Relaxed structures from a DFT study of P on In's site near the interface of Al2O3 on In-terminated InP(001)

They can include metastable forms and reference structures, such as a clean host or a free molecule. Learned potentials proposed many of the starting structures, and made any amorphous part.

A periodic cell (Al116H4In111O196P97, charge +2), relaxed in HSE06:
524
Lattice="11.8136 11.8136 0 -11.8136 11.8136 0 0.3338 0.4991 31.6408" pbc="T T T"
In -5.387 5.706 0.027
O -3.955 10.813 0.103
O 7.876 10.823 0.105
In 0.512 11.938 0.059
In -11.302 11.953 0.077
In -2.841 14.875 0.146
In -2.836 3.068 0.169
In 2.742 3.327 0.242
In -0.312 6.297 0.171
In 2.743 15.133 0.236
In -0.331 18.127 0.175
In -5.748 11.836 0.437
In 6.074 11.837 0.435
In -2.904 9.211 0.889
In 8.917 9.222 0.905
In -8.891 9.093 0.982
In 2.93 9.084 0.955
P 4.517 4.748 1.569
P 4.509 16.555 1.58
P -1.527 4.652 1.713
P -4.401 13.581 1.704
P 7.413 13.58 1.715
P -1.533 16.46 1.697
P 1.54 1.713 1.829
P 1.362 7.42 1.845
P -4.504 7.476 1.786
P 7.312 7.475 1.769
P 1.534 13.517 1.816
P -1.186 10.761 1.852
P 10.635 10.765 1.873
P 1.355 19.232 1.852
P -7.275 10.627 2.047
P 4.538 10.622 2.031
In -5.916 15.075 3.149
In 0 3.19 3.196
In 3.056 6.074 3.221
In -2.852 12.109 3.201
In 8.962 12.109 3.215
In -0.002 15.002 3.18
In 5.893 15.073 3.158
In 3.05 17.888 3.23
In -2.972 6.088 3.268
In 0.036 9.107 3.311
In -2.974 17.896 3.256
In 0.038 20.917 3.33
In -5.849 8.983 3.374
In 5.966 8.979 3.358
In -8.845 12.135 3.392
In 2.966 12.133 3.375
P 1.538 4.62 4.694
P -1.459 7.582 4.725
P -4.325 10.569 4.693
P 7.485 10.559 4.691
P 4.521 13.581 4.75
P -4.437 16.445 4.749
P 1.525 16.43 4.692
P -1.464 19.384 4.728
P -1.451 1.765 4.765
P -4.441 4.634 4.755
P -7.405 7.584 4.801
P 4.417 7.58 4.789
P -10.266 10.551 4.812
P 1.539 10.559 4.794
P -7.282 13.586 4.754
P -1.456 13.583 4.751
In 0.021 0.238 6.205
In -2.942 3.193 6.236
In 2.997 3.186 6.219
In -5.885 6.12 6.236
In 0.062 6.119 6.166
In 5.935 6.117 6.23
In -2.899 9.088 6.201
In 8.908 9.075 6.204
In -5.821 12.037 6.183
In 5.982 12.029 6.17
In 0.017 12.062 6.191
In -2.938 15.008 6.236
In 2.985 14.996 6.215
In 0.054 17.922 6.178
In -8.822 9.089 6.3
In 2.992 9.095 6.263
P 1.524 1.698 7.691
P -1.427 4.669 7.683
P 4.462 4.652 7.716
P -4.395 7.626 7.684
P 1.502 7.6 7.698
P 7.416 7.614 7.692
P -7.303 10.585 7.712
P -1.44 10.572 7.687
P 4.492 10.581 7.694
P 10.373 10.552 7.691
P -4.384 13.509 7.723
P 1.505 13.519 7.692
P 7.417 13.498 7.707
P -1.438 16.477 7.704
P 4.447 16.463 7.712
P 1.492 19.391 7.721
In 0.038 3.173 9.147
In -2.907 6.152 9.138
In 0.023 9.088 9.149
In 2.985 6.133 9.161
In -5.847 9.093 9.186
In 5.941 9.086 9.165
In -2.899 12.034 9.184
In 2.987 12.044 9.151
In 8.898 12.017 9.163
In -8.809 12.051 9.171
In -5.864 15 9.179
In 0.031 14.987 9.175
In 5.932 14.986 9.159
In 2.977 17.921 9.19
In -2.92 17.955 9.169
In 0 20.871 9.172
P -4.384 4.667 10.614
P 1.496 4.672 10.639
P 1.481 10.58 10.633
P 4.446 13.525 10.649
P 10.387 13.495 10.634
P 4.487 19.394 10.643
P 1.507 22.352 10.613
P -1.437 7.61 10.65
P 4.472 7.589 10.65
P 7.419 10.546 10.658
P -4.359 10.556 10.686
P -7.343 13.542 10.669
P -1.425 13.504 10.686
P -4.403 16.498 10.674
P 1.485 16.464 10.688
P -1.471 19.41 10.698
In 2.942 9.061 12.039
In 2.986 3.233 12.105
In 0.011 6.115 12.12
In 11.84 11.982 12.096
In -5.833 12.075 12.113
In 5.965 12.072 12.082
In -2.901 15.022 12.111
In 2.958 14.971 12.136
In 8.913 15.006 12.057
In 5.977 17.937 12.123
In 2.961 20.85 12.059
In 5.94 6.149 12.18
In 8.826 9.043 12.164
In -2.881 9.071 12.151
In 0.039 12.023 12.179
In 0.013 17.936 12.173
P 1.522 1.693 13.514
P -7.343 10.514 13.469
P 4.427 10.55 13.459
P -1.433 4.61 13.617
P -4.324 7.563 13.642
P 1.469 7.633 13.594
P 10.341 10.509 13.596
P -4.373 13.583 13.603
P 7.45 13.568 13.553
P 4.469 16.455 13.582
P 1.51 19.431 13.629
P 4.416 4.709 13.67
P -1.435 10.533 13.701
P 1.49 13.523 13.686
P -1.461 16.456 13.675
P 7.368 7.607 13.757
In -8.771 12.025 14.894
In 0.04 3.076 15.031
In -5.827 9.146 14.959
In 3.077 12.014 14.986
In 8.891 12.053 15.001
In 5.919 14.967 15.039
In 2.98 17.902 15.047
In -2.871 6.056 15.136
In 2.902 6.206 15.105
In 5.844 9.236 15.062
In -2.926 12.092 15.086
In -5.899 15.012 15.085
In -0.056 20.819 15.108
In 0.011 8.996 15.163
In 0.004 15.006 15.193
In -2.918 17.897 15.203
P -7.164 13.251 16.437
P 4.592 19.381 16.425
P 1.406 22.538 16.358
P 1.547 4.551 16.502
P -4.545 10.73 16.483
P 7.27 10.78 16.477
P 4.667 13.288 16.48
P 1.564 10.574 16.584
P 10.457 13.357 16.582
P 7.38 16.413 16.634
P 1.551 16.49 16.612
P 4.228 7.867 16.659
P -1.448 13.464 16.681
P -4.513 16.479 16.682
P -1.323 19.245 16.732
P -1.333 7.412 16.763
In 2.955 20.913 17.436
In 8.819 9.106 17.5
In -3.034 9.078 17.591
In -8.753 14.679 17.674
In 3.029 14.723 17.667
P 2.744 9.148 17.782
In 8.774 14.681 17.891
In -5.57 6.44 17.995
In 6.148 6.564 18.001
In -0.231 5.326 18.111
In -11.44 12.197 18.195
In 0.233 12.263 18.24
In -3.066 14.837 18.182
O 1.636 8.19 18.286
O 1.495 19.744 18.364
H -1.778 4.34 18.482
In -5.79 12.142 18.467
In 6.099 12.162 18.462
In 0.475 17.964 18.478
O -4.555 8.082 18.641
O 7.258 8.166 18.581
O 1.465 2.046 18.775
O 1.498 13.796 18.802
O 3.386 9.917 18.92
O -4.08 13.216 19.142
O 7.824 13.279 19.127
O -7.388 15.115 19.157
O 4.4 15.109 19.167
O -9.153 10.139 19.288
O 8.719 10.227 19.302
H -2.239 15.889 19.272
O -3.283 10.229 19.38
O 3.443 6.011 19.625
O -7.53 12.493 19.749
O 4.318 12.475 19.708
O 3.346 17.78 19.685
Al 1.323 20.792 19.75
Al 0.807 8.296 19.844
O -6.234 10.247 19.805
O 0.647 4.594 19.899
O -0.668 9.207 19.933
Al -4.751 9.286 19.942
Al 7.263 9.312 19.948
O 5.86 10.386 19.928
O 0.678 16.378 19.918
Al 4.61 4.803 19.996
Al 4.55 16.603 20.022
O -5.725 17.62 19.962
O 6.029 17.605 19.978
O -0.367 21.154 20.013
O -0.305 11.669 20.136
O 11.554 11.795 20.105
Al 1.093 2.903 20.257
Al 10.138 10.648 20.328
Al -1.827 10.661 20.343
Al -7.882 10.847 20.322
Al 4.168 10.83 20.314
Al 1.105 14.704 20.256
O -0.103 18.734 20.614
O -0.076 7.014 20.711
Al 4.362 14.007 20.742
Al -7.457 14.034 20.753
O 2.215 8.313 20.929
O -0.452 2.481 20.991
Al -3.9 13.223 20.96
Al 7.968 13.249 20.957
O -0.44 14.235 20.971
Al 3.114 6.811 21.097
O -5.598 13.985 21.128
O 6.237 13.975 21.097
O 2.256 20.126 21.102
O 2.569 2.939 21.217
O 2.578 14.706 21.247
Al 3.037 18.59 21.161
O -2.337 12.262 21.313
O 9.522 12.261 21.32
Al 0.441 5.499 21.386
O -4.746 8.229 21.409
O 7.184 8.205 21.371
Al 0.398 17.283 21.399
Al 6.209 6.703 21.528
Al -0.857 20.133 21.496
Al -5.676 6.688 21.55
Al -1.039 8.381 21.59
O 8.525 14.904 21.639
O -7.09 15.821 21.584
O 4.725 15.788 21.599
O -2.27 21.334 21.574
O -2.377 9.611 21.684
O -3.316 14.86 21.684
O 3.151 10.604 21.826
Al -0.487 12.589 21.813
Al 11.347 12.624 21.807
O -8.681 10.647 21.977
Al -1.579 3.274 22.142
O 2.107 5.654 22.065
O 4.542 6.931 22.102
O -4.56 11.938 22.132
O 7.314 11.974 22.141
Al -1.587 15.039 22.113
Al -5.14 15.473 22.134
Al 6.641 15.477 22.111
O 2.06 17.429 22.137
O 4.486 18.688 22.151
O 4.274 12.879 22.307
O -7.577 12.968 22.341
O -0.935 4.928 22.36
O -0.938 16.671 22.394
Al 2.106 9.241 22.485
O -10.6 12.747 22.541
O 1.21 12.672 22.527
Al 3.04 4.082 22.576
O -2.083 7.386 22.636
O 0.282 9.074 22.604
Al 3.019 15.863 22.61
O -4.924 17.238 22.553
O 6.874 17.237 22.554
O -1.958 19.185 22.628
Al 2.131 21.058 22.627
Al -3.487 8.585 22.732
Al -3.344 20.367 22.684
O 0.317 20.854 22.682
Al -5.905 12.865 22.823
Al 5.942 12.855 22.815
Al -2.919 11.485 23.007
Al 8.938 11.524 23.011
Al -9.004 12.125 23.004
Al 2.819 12.063 22.964
O -1.024 11.44 23.191
O 10.831 11.458 23.19
O -0.869 2.318 23.445
O -0.87 14.063 23.408
O 6.479 14.465 23.546
O -5.357 14.468 23.572
O 1.567 3.751 23.732
Al -1.636 6.027 23.652
O 2.825 8.086 23.662
Al -1.61 17.816 23.651
O 8.536 9.977 23.843
O 1.565 15.506 23.767
O 2.848 19.905 23.788
O 4.112 4.755 23.857
O -3.369 9.981 23.904
Al -0.057 10.233 23.95
Al 1.012 13.81 23.942
O 4.102 16.542 23.873
Al 1.004 2.055 23.96
Al 3.793 6.568 23.954
Al 3.758 18.354 23.992
O -4.222 19.519 24.017
Al -0.07 22.027 23.975
O -4.295 7.695 24.064
O 1.792 10.335 24.107
O -3.038 12.912 24.138
O 8.804 12.936 24.149
O 1.763 22.146 24.222
Al -4.652 5.995 24.259
Al -4.637 17.837 24.252
O -2.942 5.185 24.44
O -2.935 17.008 24.448
O 2.764 13.011 24.505
O -9.072 13.052 24.541
O -0.149 6.373 24.561
O -5.713 12.23 24.586
O 6.131 12.238 24.579
O -0.139 18.147 24.595
O 5.29 6.867 24.827
Al -4.533 13.531 24.799
Al 7.296 13.549 24.791
Al 1.14 5.126 24.852
Al 1.13 16.888 24.876
O 5.25 18.624 24.89
Al 2.381 8.955 25.146
Al -1.579 13.444 25.093
Al 10.242 13.477 25.121
Al 2.364 20.782 25.25
O 2.572 5.989 25.342
Al -3.705 8.95 25.332
Al 8.157 8.964 25.286
O 0.214 1.45 25.415
O -0.84 9.574 25.376
O 0.208 13.21 25.39
Al -6.82 16.346 25.372
Al 4.976 16.387 25.405
O -5.086 16.572 25.408
O 6.724 16.557 25.423
O 2.565 17.741 25.385
O -0.841 21.382 25.411
O -5.506 9.562 25.622
O 6.35 9.582 25.576
O -2.401 7.594 25.745
O -2.392 19.408 25.753
Al -3.35 4.136 25.916
Al -0.484 7.783 25.857
Al -3.35 15.943 25.897
Al -0.483 19.573 25.874
O -1.641 3.348 25.979
Al 5.395 8.179 26.034
Al 3.653 13.209 26.045
O -1.647 15.13 25.958
Al -6.449 8.149 26.077
Al -5.782 11.245 26.071
Al 6.06 11.252 26.063
Al -8.17 13.212 26.068
O -7.25 14.773 26.12
O 4.555 14.785 26.127
O -4.033 14.309 26.232
O 7.795 14.311 26.233
O 1.226 8.337 26.297
O 3.704 8.766 26.265
O 1.014 4.306 26.428
O 1.21 20.123 26.374
O 3.69 20.561 26.362
O -2.13 12.28 26.483
O 9.703 12.296 26.497
O 0.995 16.084 26.458
O -7.289 11.825 26.747
O 4.545 11.829 26.729
O -3.248 9.721 26.909
O 8.576 9.738 26.884
Al -1.576 10.527 26.876
Al 10.25 10.53 26.886
Al 0.713 0.991 27.003
O 4.465 5.328 26.973
Al 0.71 12.795 26.989
O 4.457 17.139 27.028
Al 2.593 5.107 27.125
Al -0.419 3.613 27.238
O -0.732 6.561 27.187
Al -2.5 6.656 27.239
O 6.559 7.458 27.215
O 0.209 11.18 27.224
Al -0.452 15.411 27.245
Al 2.576 16.893 27.153
O -0.747 18.349 27.202
Al -2.511 18.463 27.235
O 0.223 23.002 27.241
O -5.274 7.449 27.258
O 2.354 13.248 27.287
O -9.461 13.267 27.311
O -3.193 5.065 27.444
O -4.921 12.096 27.411
O 6.909 12.1 27.412
O -3.191 16.865 27.433
Al -3.427 13.108 27.593
Al 8.397 13.114 27.599
Al 2.581 8.119 27.674
Al 2.568 19.902 27.751
Al -7.038 15.47 27.878
Al 4.776 15.459 27.894
O -0.303 2.019 28.045
O -0.316 13.81 28.033
O 1.911 6.464 28.064
O 1.899 18.241 28.111
Al 5.54 6.336 28.226
Al 7.658 8.877 28.24
Al -4.158 8.857 28.276
Al 5.528 18.138 28.28
O 3.041 3.818 28.351
O 4.152 7.582 28.445
O -1.009 9.421 28.401
O 3.034 15.599 28.366
O -1.014 21.255 28.422
Al 0.269 6.163 28.548
Al -6.458 12.197 28.542
Al 5.366 12.183 28.534
O 4.136 19.37 28.533
O 6.089 9.686 28.609
O -6.964 13.909 28.624
O 4.855 13.893 28.626
O 6.132 16.439 28.639
O -5.682 16.451 28.606
Al 0.247 17.949 28.566
O -2.975 7.476 28.666
O -5.711 9.675 28.666
O -3.279 14.503 28.743
O 8.542 14.511 28.746
O -2.987 19.3 28.654
O -0.133 4.457 28.808
O 1.988 9.542 28.796
Al 0.391 10.376 28.755
O -0.165 16.245 28.823
O 1.981 21.354 28.846
Al 0.391 22.201 28.778
Al 3.033 13.735 28.926
Al -8.78 13.758 28.941
Al -3.961 16.075 28.902
Al 7.858 16.081 28.919
O -2.631 12.139 29.039
O 9.194 12.152 29.049
O 3.669 11.948 29.317
O -8.148 11.964 29.336
Al -1.176 13.042 29.416
Al 10.643 13.065 29.423
Al 5.153 8.557 29.528
Al -6.658 8.551 29.578
Al -1.797 8.405 29.676
O 8.47 9.559 29.745
Al -1.813 20.225 29.672
O -0.326 7.128 29.812
O -3.321 9.552 29.762
O -0.354 18.93 29.817
O 6.059 7.077 29.914
Al 3.006 10.501 29.932
O -0.041 11.714 29.887
O -0.034 23.552 29.901
O -5.737 7.076 29.953
Al -8.805 10.515 29.96
Al -3.802 11.209 29.985
Al 8.026 11.218 29.988
O -5.391 12.05 30.024
O 6.426 12.035 30.024
O 1.714 2.174 30.143
O 1.708 13.955 30.13
Al 0.55 3.516 30.179
Al 0.549 15.305 30.179
O -3.725 4.829 30.636
O -3.735 16.641 30.617
O -0.931 2.522 30.721
O -7.667 9.377 30.708
O 4.141 9.358 30.673
O -0.934 14.307 30.719
H -7.568 14.872 30.846
H 4.251 14.859 30.852
O 1.265 4.752 31.21
O 1.265 16.541 31.205
O -1.455 8.424 31.433
O -9.712 10.846 31.421
O 2.097 10.826 31.394
O -1.457 20.262 31.427
In -5.061 18.028 31.634
